Computed values

With r2SCAN, we obtain for interstitial Li (Li_i) diffusion in CoSi2 (space group Fm-3m, no. 225) a Bader charge of Li in the lowest-energy configuration of 0.83 e, a Li magnetic moment in the lowest-energy configuration of 0.0 Bohr magnetons, a defect-induced volume change upon relaxation, lowest-energy state of 4.7 Å³, a d_min(Li-Si) in the lowest-energy configuration of 2.39 Å and a d_min(Li-Co) in the lowest-energy configuration of 2.63 Å.

With LDA, we obtain for a stack of α-In2Se3-type Ga2Se3 (fourfold side down), α-In2Se3-type Ga2Se3 (fourfold side up) and α-In2Se3-type Ga2Se3 (fourfold side down) (bottom to top) in AbBcA BcAaB AbBcA stacking (stacking order: bottom → top, anions: uppercase) (remark: not checked against measurements) a lattice constant set equal to that of the freestanding monolayer of 3.736 Å, a potential step ΔV (upper minus lower vacuum) of -1210.0 mV and a vertical electric polarisation P_2D (upwards taken as positive) of -10.714 pC/m.

With scalar-relativistic CCSD(T), we obtain for an isolated pair of neutral F and Ne atoms (lowest electronic state found, relative to the separate atoms) (remark: not checked against measurements) a pair potential V(r) at r = 0.3 Å of 961.6 eV, a pair potential V(r) at r = 0.35 Å of 664.8 eV, a pair potential V(r) at r = 0.4 Å of 467.9 eV, a pair potential V(r) at r = 0.45 Å of 333.6 eV, a pair potential V(r) at r = 0.5 Å of 240.5 eV and a pair potential V(r) at r = 0.6 Å of 130.0 eV.

Calculations on the fifth intermediate in the aqueous cleavage of the Si-O bond of SiF3-OSi(NH2)3 (a cluster model of silicon oxynitride) by water (helped by H3PO4) (3 further explicit waters, etchant at 1 mol/L, associative path; at this point: adduct) with B3LYP-D4/C-PCM yield a Si–O_LG distance (LG: leaving group) of 2.029 Å.

With r2SCAN+rVV10, we obtain for B2H6 adsorbate on a fluorinated α-Al2O3(0001) slab, 15.3 bridging F atoms/nm² (intact molecule, surface coverage 0.73 nm^-2) an E_def(surface) of 0.00 eV, an adsorbate strain energy (distortion/interaction analysis) of 0.00 eV, an interaction energy of the deformed adsorbate and surface of -0.21 eV and a nonlocal vdW term of the adsorption energy of -0.15 eV.

With PBEsol + Landauer transport, we obtain for Co at the Σ27 (115)[1-10] symmetric tilt grain boundary in fcc Cu (dopant on Cu site, 1.0 dopant atoms/nm²) (remark: the same calculation in r2SCAN missed its lab check on pure metals' clean boundaries; may depend on the cell's size; the solute hardly binds there; the solute's site lies off the boundary plane; what a magnetic solute adds depends strongly on the functional; may not be converged; the boundary changed form in its last relaxation) a RA_↑ of 0.254 fΩ m² and a RA_↓ of 0.627 fΩ m².

Calculations on iPrOH adsorbed on β-Si3N4(0001) with 6.0 OH and 6.0 NH per nm² (intact molecule, surface coverage 0.67 nm^-2) with r2SCAN+rVV10 (remark: the surface is metastable, as it has a lower form) yield an E_def(surface) of 0.34 eV, an adsorbate strain energy (distortion/interaction analysis) of 0.02 eV, an interaction energy of the deformed adsorbate and surface of -1.21 eV and a nonlocal vdW term of the adsorption energy of -0.23 eV.

Calculations on GaAs (F-43m) at 6.25% Ge occupancy of the As site (1.4×10²¹ Ge atoms per cm³) (periodically doped with neutral impurities, r2SCAN cell parameters from before doping, excluding SOC) with LAK on r2SCAN geometries (remark: not checked against measurements) yield a root-mean-square matrix element for hole scattering by dopants, multiplied by the cell volume, at wavevector transfer 0.78 Å⁻¹ and 0.29 eV from the band edge of 110 eV Å³.

Calculations on an O atom (bonded to 2 In and 2 Zn; 3.76 Å from the defect) at interstitial H (charge -1; as a hydroxyl; nearest metals Zn at 2.5 Å, Zn at 2.5 Å, In at 2.5 Å, Zn at 2.6 Å and Zn at 2.8 Å) in amorphous In-Zn-O with In:Zn = 1:2 with r2SCAN (remark: such values missed their lab check; a learned potential made the glass; metals trap two of the electrons, and in HSE06 such forms are almost never as stable as charge +1) yield a C_Q(¹⁷O) of 2.70 MHz and an electric field gradient asymmetry parameter of 0.66.

Calculations on the reaction SiH3CH3(g) → SiH2CH3* + H* (dissociative adsorption) at the two atoms of the upper terrace's last dimer (bare Si and bare Si) on otherwise H-covered Si(001)-2×1 with rebonded SB steps (4.73 nm² cell) with transition-state theory on r2SCAN+rVV10 (remark: this method missed its lab check on barriers) yield a log10(k/s⁻¹) from the adsorbed state at 800 °C of 11.2.

With r2SCAN+rVV10, we obtain for bis(cyclopentadienyl)ruthenium adsorbed on a full inhibitor layer of bis(dimethylamino)dimethylsilane (bound by SiMe2(NMe2)2 → SiC6H17N2* + ½ H2; 1.9 per nm²) on pristine Ru(0001) (1.57 nm² supercell) (remark: not checked against measurements) an E_ads of the molecule (negative = bound) of -0.78 eV.

Calculations on an O atom (bonded to 1 In and 2 Ga; 2.92 Å from the defect) at an O vacancy holding one H (charge +1; as H on metal; the missing O was bonded to 2 In and 1 Ga; nearest metals Ga at 1.9 Å, In at 2.3 Å, In at 2.6 Å, Zn at 2.8 Å and In at 3.1 Å) in amorphous InGaZnO4 generated with a cooling rate of 270 K/ps with r2SCAN (remark: not checked against measurements; a learned potential made the glass; without the cell's charged background, about 0.2 eV higher per unit of positive charge; with the core hole its sign may differ) yield an O 1s binding energy shift in the initial-state approximation, relative to the O mean in the pristine film of 0.42 eV and an O 1s binding energy shift in the initial-state approximation, relative to the same atom without the defect of 0.14 eV.

Calculations on the third transition state in the aqueous cleavage of the Si-N bond of Si(NH2)2F-NHSiH3 (a cluster model of silicon nitride) by HO2⁻ (keeping its O-O bond) (3 further explicit waters, etchant at 1 mol/L, associative path; at this point: Si-N breaks) with ωB97M-V/SMD//B3LYP-D4 yield a Wiberg bond index of the Si–N bond to the leaving group of 0.08, an IAO net charge q(Si) of the central atom of 1.87 e and an intrinsic atomic orbital (IAO) charge of the departing nitrogen of -1.04 e.

With RPBE//r2SCAN+rVV10, we obtain for the reaction HfCl3* → HfCl2* + Cl* (further dissociation; following HfCl4 → HfCl3* + Cl*; the grafted Hf is bonded to two Ge of the surface) on bare Ge(100) showing the p(2×2) buckled-dimer structure (1.28 nm² surface cell) (remark: not checked against measurements) a forward activation energy of 1.56 eV.

With ωB97M-V/C-PCM//B3LYP-D4, we obtain for the reaction of HCl with GeH2(OH)–TeGeH3 (model compound for GeTe) that cleaves the Ge–Te linkage in aqueous solution (extra explicit H2O: 3, etchant: 1 mol/L, preassociated, pathway: direct, no adduct) (remark: this method missed its lab check) a ΔG(separated reactants → reactant complex) at 25 °C of 20.8 kJ/mol, an activation free energy with respect to the isolated reactants at 25 °C (Ge–Cl formation with Ge–Te scission) of 64.5 kJ/mol and a ΔGPC relative to isolated reactants (T = 25 °C) of 35.3 kJ/mol.

Calculations on an O atom (bonded to 4 In; 3.19 Å from the defect) at an O vacancy (charge +2; the missing O was bonded to 4 In; nearest metals In at 2.1 Å, In at 2.2 Å, In at 2.5 Å, In at 2.7 Å and Ga at 3.7 Å) in amorphous In-Ga-O with In:Ga = 1:1 with HSE06 on r2SCAN geometries (remark: such values missed their lab check; a learned potential made the glass) yield a C_Q(¹⁷O) of 4.01 MHz.

With r2SCAN with HSE06 band edges, we obtain for the point defect C_i in YAG (Y3Al5O12) (space group Ia-3d, no. 230) (remark: a lower state may be missing; an unsure finite-size correction; such peaks were too low in GaN) a free-to-bound emission peak (radiative electron capture, initial q = +4) of 1.55 eV.

With rev-vdW-DF2//r2SCAN+rVV10, we obtain for the reaction O-H* + InMe2(dmp) → O-InMe(dmp)* + CH4 (first ligand exchange; dmp = 3-dimethylaminopropyl) on hydroxylated β-Ga2O3(010) with 5.8 terminal and 5.8 bridging OH/nm² (1.37 nm² surface cell) (remark: r2SCAN+rVV10 missed its lab check on barriers; a higher saddle may lie on the way; a lower path may exist; other bonds change too) a reverse barrier height with respect to the products in their adsorbed state of 1.66 eV.

With transition-state theory with Eckart tunneling on PBE0-D3(BJ)//ωB97X-D3(BJ), we obtain for the gas-phase reaction CoCp2 + Si(OH)4 → Co(OSi(OH)3)Cp + CpH (second reactant: a molecular model of a silanol, in a model with no Si-H; surface modeled: silica) (remark: not checked against measurements; needs a change of spin, so may be far slower) a log₁₀ of the high-pressure limiting rate coefficient in cm³ molecule⁻¹ s⁻¹ for the quartet channel at 100 °C of -19.9, a log₁₀ of the high-pressure limiting rate coefficient in cm³ molecule⁻¹ s⁻¹ for the quartet channel at 200 °C of -18.7, a log₁₀ of the high-pressure limiting rate coefficient in cm³ molecule⁻¹ s⁻¹ for the quartet channel at 300 °C of -17.8 and a log₁₀ of the high-pressure limiting rate coefficient in cm³ molecule⁻¹ s⁻¹ for the quartet channel at 400 °C of -17.3.

With HSE06-D3(BJ)//r2SCAN+rVV10, we obtain for the reaction OH* + MeSO3H → O3SMe* + H2O (MeSO3H = methanesulfonic acid) on amorphous HfO2 with 6.7 OH per nm² (1.19 nm² cell) (remark: not checked against measurements; one patch of a glass that a learned potential made; other bonds change too) an energy of the separated products relative to the separated reactants of -0.24 eV and a by-product desorption energy of 1.95 eV.

Calculations on the reaction [C4H11O2Si]* + Ru(tmm)(CO)3 → [C4H11O2Si]Ru(tmm)(CO)2* + CO (Ru(tmm)(CO)3 = tricarbonyl(trimethylenemethane)ruthenium) at a full inhibitor layer of butyltrihydroxysilane (bound by Si(nBu)(OH)3 + H* → SiC4H11O2* + H2O; 2.8 per nm²), less one molecule per cell, on amorphous SiO2 with 4.1 OH per nm² (1.45 nm² cell) with r2SCAN+rVV10 (remark: not checked against measurements; from a constrained structure, not a true saddle; one patch of a glass that a learned potential made; the slab has a lower form) yield a transition-state energy relative to the separated reactants of 1.19 eV and a ΔE‡ (from the adsorbed state) of 1.85 eV.

Calculations on B on Ga's site next to O on As's site in zinc-blende GaAs (space group F-43m) (charge -1, atom: B with 1 O at 1.31 Å and 2 As at 2.13 Å, part of the defect) with HSE06 ΔSCF on r2SCAN geometries (remark: such values missed their lab check, which had only other elements; one k-point can split like atoms by about 0.3 eV) yield a B 1s BE shift referenced to the boron-on-gallium defect with charge 0 of 0.39 eV.

With PBE0-D3(BJ)/SMD//B3LYP-D4, we obtain for the aqueous cleavage of the Ge-Si bond of Ge(SiH3)(OH)2-SiH3 (a cluster model of SiGe) by F⁻ (4 further explicit waters, etchant at 1 mol/L, associative path) (remark: this method missed its lab check) a ΔGPC relative to isolated reactants (T = 25 °C) of 16.6 kJ/mol.

With TASK, we obtain for a V_O complex with 2 N replacing 2 neighboring O, near the a-HfO2/a-In3GaZn2O8 interface (0.5 Å from interface 1 on the amorphous In3GaZn2O8 side) (remark: one site in one model; the glass itself may hold the carrier; the same calculation in HSE06 missed its lab check) an ε(0/-2) − E_VBM, a-In3GaZn2O8 of 1.42 eV.